Calculated properties

1. Ag-decorated Σ5(001) twist GB in fcc-Ir, solute coverage 1.35 atoms/nm²: DFT-r2SCAN (remark: this method missed its lab check) ΔE_seg of the lowest-energy segregation site vs. the most stable bulk Ir site (negative = favourable) -0.88 eV